Crystal; Symmetry; Case; Theory; Remark; Result
Mg₂Y₂HgAu₃; No. 107; -; HSE06; -; average volume per atom 21.2 Å^3/atom
ordered AlI₀.₅Br₀.₅; No. 12; -; rVV10; without LO-TO splitting; maximum zone-center phonon frequency (no LO-TO splitting) 480 cm⁻¹
Hf₂ZnNi₃Al₂; No. 115; -; HISS+SOC; -; average volume per atom 14.2 Å^3/atom
Y₃AgGa₂; No. 123; in the unit cell of Sc₃AgGa₂; r2SCAN; without LO-TO splitting; maximum zone-center phonon frequency (no LO-TO splitting) 212 cm⁻¹
ordered ZnGe₀.₅Si₀.₅SbAs; No. 5; -; r2SCAN; -; "average nearest-neighbor distance around As (CN = 4) 2.468 Å; average nearest-neighbor distance around Sb (CN = 4) 2.596 Å"
CdI2-type hafnium disulfide; -; +1.5% strain applied along the [112̄0] axis; PBEsol on HSE06 bands + spin-orbit coupling; doubtful; "isotropic average of the electron mobility at T = 300 K 26.24 cm² V⁻¹ s⁻¹; electron mobility μe in the loading direction at T = 300 K 26.20 cm² V⁻¹ s⁻¹; mean electron mobility transverse to the applied stress at 300 K 26.26 cm² V⁻¹ s⁻¹; Tr(μh)/3 at T = 300 K 21.40 cm² V⁻¹ s⁻¹; 300 K mobility of holes in the loading direction 9.283 cm² V⁻¹ s⁻¹; μp (⊥ stress, avg., 300 K) 27.46 cm² V⁻¹ s⁻¹"
LaAg3In2; Cmmm; -; PBEsol; -; average volume per atom 21.9 Å^3/atom
ordered CuBS₁.₅Se₀.₅; No. 5; (001) plane strained biaxially by +2%; r2SCAN; -; average volume per atom 15.1 Å^3/atom